First-principles data

Task: estimate the HSE06 result for the N–Fe complex (N$_{i}$–Fe$_{Ga}$) in wurtzite gallium(III) nitride (charge 0, spin 2, about Cs symmetry, nucleus: Ga with 4 N at 1.94 to 1.96 Å, 3.18 Å from the atom with the most spin) (remark: the isotropic part lacks core polarization).
Answer: A$_{iso}$(⁶⁹Ga) 3.67 MHz and axial hyperfine coupling constant b of ⁶⁹Ga (with A∥ = a + 2b) 0.78 MHz

Task: estimate the r2SCAN on HSE06 geometries result for the Li–Fe complex (Li$_{Ga}$–Fe$_{Ga}$) in β-gallium(III) oxide (charge 0, spin 5/2, on the Ga site with 4 O at a mean 1.84 Å and the Ga site with 6 O at a mean 2.00 Å, about C1 symmetry, nucleus: Ga with 6 O at 1.92 to 2.09 Å, 5.61 Å from the atom with the most spin) (remark: the isotropic part lacks core polarization; in a test radical the isotropic part was over 25% off the all-electron value).
Answer: A$_{iso}$(⁶⁹Ga) -12.5 MHz and axial hyperfine coupling constant b of ⁶⁹Ga (with A∥ = a + 2b) -0.21 MHz